Calculated properties

Crystal & Case & Theory & Remark & Result \\
\hline
F-43m ZnSe containing 3.4×10²⁰ cm⁻³ of In_Zn defects (1.56% of Zn sites) & neutral dopant in a -43m configuration, repeated periodically, cell clamped at the dopant-free r2SCAN lattice & r2SCAN & not checked against measurements & mean nearest-neighbor distance of In 2.636 Å; displacement of In from the lattice site 0.00 Å; mean nearest-neighbor distance of the replaced atom in the undoped host 2.454 Å \\
AlN (space group P63mc) doped with 1.3×10²¹ cm⁻³ In (2.78% of the Al sublattice) & neutral dopant in a 3m configuration, repeated periodically, cell clamped at the dopant-free r2SCAN lattice & r2SCAN & not checked against measurements & mean nearest-neighbor distance of In 2.090 Å; shortest nearest-neighbor distance of In 2.082 Å; longest nearest-neighbor distance of In 2.113 Å; displacement of In from the lattice site 0.01 Å; mean nearest-neighbor distance of the replaced atom in the undoped host 1.891 Å \\